{"compound": "Hg₄SeTe₃", "space_group": "Pmn2₁", "system": "Cl replacing Se, sublattice concentration 1/4", "method": "HSE06", "remark": "doubtful", "ΔE_sub [eV]": 0.19}
{"compound": "Al₃NbTi₂", "space_group": "Cmmm", "system": "In replacing Al (next to 4 Al, 2 Nb and 6 Ti), sublattice concentration 1/18", "method": "LDA", "remark": "doubtful: it includes the strain energy of another functional's geometry", "ΔE_sub [eV]": 0.48}
{"compound": "InSiTe₃", "space_group": "P-31m", "system": "Lu replacing In, sublattice concentration 1/6", "method": "LDA", "remark": "doubtful: it includes the strain energy of another functional's geometry", "ΔE_sub [eV]": -2.39}
{"compound": "Ta", "space_group": "Im-3m", "system": "Cr substituting for Ta, 1 in 32", "method": "SOGGA", "ΔE_sub [eV]": 0.40}
{"compound": "stannite Cu2ZnSiTe4", "space_group": "I-42m", "system": "Co substituting for Zn, 1 in 4", "method": "r2SCAN", "ΔE_sub [eV]": 1.03}
{"compound": "post-perovskite GeMgO₃", "system": "Au replacing Ge, sublattice concentration 1/6", "method": "PET-OMat-S (machine-learned potential)", "ΔE_sub [eV]": 5.85}
{"compound": "S₆SnTiZr", "system": "Sb replacing S (site 1 of 2) in a sheet, sublattice concentration 1/24", "method": "r²SCAN+rVV10", "ΔE_sub [eV]": 2.18}
{"compound": "C₃Sc₄", "space_group": "I-43d", "system": "Bi replacing Sc, sublattice concentration 1/16", "method": "PBEsol", "ΔE_sub [eV]": 3.96}
{"compound": "Cd₄HgSTe₄", "space_group": "R3m", "system": "P replacing S, sublattice concentration 1/4", "method": "r²SCAN+rVV10", "ΔE_sub [eV]": 2.06}
{"compound": "N₅Nb₃V₂", "space_group": "P-6m2", "system": "As replacing N (next to 3 Nb and 3 V), sublattice concentration 1/20", "method": "PBEsol", "ΔE_sub [eV]": 4.75}
{"compound": "AgInMg₂S₄", "space_group": "I-42m", "system": "Ga replacing Mg, sublattice concentration 1/10", "method": "PBEsol", "ΔE_sub [eV]": 2.45}
{"compound": "Sn3Si5Ge8", "space_group": "I-4", "system": "B substituting for Si (site 2 of 3), 1 in 10", "method": "HSE06", "remark": "doubtful: it includes the strain energy of another functional's geometry", "ΔE_sub [eV]": 1.29}
{"compound": "AgGeTaO5", "space_group": "C2/c", "system": "Na substituting for Ag, 1 in 4", "method": "r²SCAN+rVV10", "remark": "doubtful: it includes the strain energy of another functional's geometry", "ΔE_sub [eV]": -3.49}
{"compound": "CuLaO₃", "space_group": "R-3c", "system": "Y replacing La, sublattice concentration 1/8", "method": "PET-OMAD-S (machine-learned potential)", "ΔE_sub [eV]": -2.52}
{"compound": "Y2NbIr3", "space_group": "P63/mmc", "system": "Sc substituting for Y, 1 in 12", "method": "PET-OMat-S (machine-learned potential)", "ΔE_sub [eV]": 0.05}
{"compound": "Ga₁₂Gd₄Pd", "space_group": "Im-3m", "system": "Sn replacing Ga (9-fold site), sublattice concentration 1/24", "method": "r2SCAN", "remark": "doubtful: it includes the strain energy of another functional's geometry", "ΔE_sub [eV]": 0.46}
{"compound": "Au₅CuMg₄", "space_group": "P4/mmm", "system": "Cd replacing Mg (8-fold site), sublattice concentration 1/16", "method": "rev-vdW-DF2", "remark": "doubtful: it includes the strain energy of another functional's geometry", "ΔE_sub [eV]": 0.77}
{"compound": "Cd₅MgS₂Se₄", "space_group": "R3", "system": "In replacing Cd (next to 1 S and 3 Se), sublattice concentration 1/10", "method": "r2SCAN", "ΔE_sub [eV]": 1.11}
{"compound": "L10 AuCu", "space_group": "P4/mmm", "system": "Sb substituting for Au, 1 in 16", "method": "BEEF-vdW", "remark": "doubtful: it includes the strain energy of another functional's geometry", "ΔE_sub [eV]": 0.34}
{"compound": "Pt₃S₅Se", "system": "Sb replacing Pt (next to 6 S) in a sheet, sublattice concentration 1/9", "method": "r2SCAN", "ΔE_sub [eV]": 1.07}
{"compound": "BaCu₂Pt₃", "space_group": "P6/mmm", "system": "La replacing Ba, sublattice concentration 1/6", "method": "optPBE-vdW", "remark": "doubtful: it includes the strain energy of another functional's geometry", "ΔE_sub [eV]": -1.03}
{"compound": "akimotoite (MgO₃Si)", "space_group": "R-3", "system": "Zr replacing Mg, sublattice concentration 1/8", "method": "PET-OMat-S (machine-learned potential)", "ΔE_sub [eV]": 4.11}
{"compound": "Ba₃O₈Ta₂", "space_group": "R-3m", "system": "Zr replacing Ta, sublattice concentration 1/4", "method": "PBEsol", "ΔE_sub [eV]": 2.51}
{"compound": "Co₂MgSn", "space_group": "P4/mmm", "system": "Sb replacing Sn, sublattice concentration 1/8", "method": "SCAN", "remark": "doubtful: it includes the strain energy of another functional's geometry", "ΔE_sub [eV]": -0.02}